DFT results

monoclinic Fe₃Mn₇ (No. 4); r²SCAN; energy of the cheapest swap of two unlike atoms: -0.31 eV